MACE-MPA-0 (machine-learned potential) run on Ni2PdGe in P4/mmm finished: shear modulus (Hill average) = 77.34 GPa, Young's modulus (Hill average) = 203.4 GPa, elastic constant C11 = 256.0 GPa, elastic constant C12 = 145.9 GPa, elastic constant C13 = 143.6 GPa, elastic constant C33 = 271.0 GPa